First-principles data

Within HSE06, Mo_Sb in BiSbTe3 (P2/m) (ordered alloy) is found to have a minimum Mo–Te interatomic distance in charge state 0 of 2.84 Å and a magnitude of the Mo displacement from its lattice site for defect charge 0 of 0.22 Å.